Calculated properties

1. initially clean Si(100)-p(2×2) with buckled dimers after adsorption of 10.2 Br atoms per nm², reaction HBr(g) → Br(surface) + 1/2 H2(g), 1.18 nm² slab cell: RPBE//r2SCAN+rVV10 (remark: r2SCAN+rVV10 missed its lab check on metals; a rebuilt layer, which a real surface needn't reach) mean ΔE_rxn from zero up to this coverage -0.88 eV
2. hydroxylated monoclinic HfO2(001), with 7.6 bridging OH per nm², after replacing 7.6 OH per nm² by Br, reaction OH(surface) + 1/2 Br2(g) → Br(surface) + 1/2 O2(g) + 1/2 H2(g), 1.05 nm² cell: HSE06//r2SCAN+rVV10 (remark: not checked against measurements) mean ΔE_rxn from zero up to this coverage 2.34 eV
3. bare Al(110) following oxygen adsorption, 26.7 × 10¹⁴ cm⁻² O added, reaction 1/2 O2(g) → O(surface), 0.90 nm² slab cell: rev-vdW-DF2//r2SCAN+rVV10 (remark: r2SCAN+rVV10 missed its lab check; a rebuilt layer, which a real surface needn't reach) mean ΔE_rxn from zero up to this coverage -4.98 eV, interval-averaged reaction energy (coverage from 17.8/nm² to the current coverage) -5.20 eV